Computed values

compound, symmetry, system, method, surface energy [J/m²]
SrRhCd2, Cmcm, (112) surface, r2SCAN, 0.8